HSE06 predicts that rhombohedral YSmN2 (R-3m, #166) (remark: 4f levels left out) has a calculated minimum direct band gap of 1.11 eV. HSE06 predicts that Pt5S2Br6 (Immm) has a calculated energy gap of 1.3 eV. PBE predicts that rhombohedral LuSF (R-3m, #166) has a ΔEf of -2.9 eV atom⁻¹. PBE gives Cu3TiS3I (R3m) a net magnetization of 0.0 μ_B/atom.